DFT results

Within r2SCAN+rVV10, trigonal IrGe4(10-10)/orthorhombic Y3TaO7(110) (remark: this method failed a lab check: work of separation) is found to have a work of separation of 1.46 J/m².
Within r2SCAN+rVV10, P6/mmm LaCu2(0001) on I4/m Zr5Te4(110) is found to have a work of separation of 1.49 J/m², a shortest distance across of 2.61 Å and a contact potential of 0.74 eV.
Mg(0001) in contact with β-silicon nitride-type Si3N4(10−10) was studied in r2SCAN+rVV10 (remark: this method failed its lab check), where its work of separation equals 1.95 J/m², its work of adhesion (at most twice the metal's surface energy) equals 1.33 J/m² and its contact angle equals 0 degrees.
hexagonal NbN(10-10)/cubic ScPt3(100) was studied in r2SCAN+rVV10, where its work of separation equals 3.31 J/m², its shortest distance across equals 2.04 Å and its contact potential equals 0.80 eV.
Within r2SCAN+rVV10, P63/mmc Ti2AlC(0001) on Cmcm TaB(010) is found to have a work of separation of 4.79 J/m², a shortest distance across of 2.20 Å and a contact potential of -0.23 eV.
cubic LaPb3(110)/cubic YPt3(110) was studied in r2SCAN+rVV10, where its work of separation equals 3.12 J/m², its shortest distance across equals 2.70 Å and its contact potential equals -1.58 eV.
Within r2SCAN+rVV10, wurtzite-stannite Cu2HgSiSe4(010)/rhombohedral Bi2Te3(0001) is found to have a work of separation of 0.25 J/m², a shortest distance across of 3.56 Å and an interface dipole of 0.00 eV.
TiSi2(010) (Fddd)/rhombohedral Ba3As2O8(0001) was studied in r2SCAN+rVV10 (remark: this method failed a lab check: work of separation), where its work of separation equals 0.54 J/m².
cubic ScAs(100)/cubic NaCl(100) was studied in r2SCAN+rVV10 (remark: this method failed a lab check: work of separation), where its work of separation equals 0.78 J/m².
Within r2SCAN+rVV10, Ru(0001) in contact with O-terminated PdCoO2(0001) is found to have a work of separation of 3.75 J/m², a work of adhesion (at most twice the metal's surface energy) of 3.75 J/m², a contact angle of 81 degrees and a spacing of 1.99 Å.
tetragonal WSi2(001)/cubic VN(100) was studied in r2SCAN+rVV10, where its work of separation equals 1.81 J/m², its shortest distance across equals 1.79 Å and its contact potential equals 0.85 eV.
cubic RuAl(111)/trigonal ZrS2(0001) was studied in r2SCAN+rVV10 (remark: this method failed a lab check: work of separation), where its work of separation equals 1.99 J/m².